First-principles data

| Formula | Space group | Case | Theory | Result |
|---|---|---|---|---|
| Ag2Al2STe3 | Pc | P1 order with 42% unlike pairs | PBEsol | volume per atom 27.4 Å³/atom |
| CuPbMg$_{2}$O$_{4}$ | #25 | - | r2SCAN+rVV10 | formation energy from the elements -1.72 eV per atom |